bcc Mo symmetric tilt Σ9 (114)/[1-10] GB with N solute, solute coverage of one atom per 0.84 nm²; DFT-r2SCAN (remark: this method missed its lab check); ΔE_seg for the lowest-energy segregation site, bulk Mo interstitial reference (negative = attractive) -2.25 eV